Computed values

a-InGaZnO4 (cooling rate 3 K/ps), O atom (bonded to 2 In and 2 Zn; 2.75 Å from the defect) at an O vacancy holding one H (charge +1; as H on metal; the missing O was bonded to 3 In; nearest metals In at 1.9 Å, In at 2.2 Å, In at 2.3 Å, Ga at 2.9 Å and Ga at 3.5 Å)
functional: DFT-r2SCAN
remark: not checked against measurements; a learned potential made the glass; without the cell's charged background, about 0.2 eV higher per unit of positive charge; with the core hole its sign may differ
initial-state ΔBE(O 1s) vs. the O mean in the defect-free film: 0.16 eV
initial-state O 1s core-level shift (CLS) from the same atom's binding energy in the pristine structure: 0.36 eV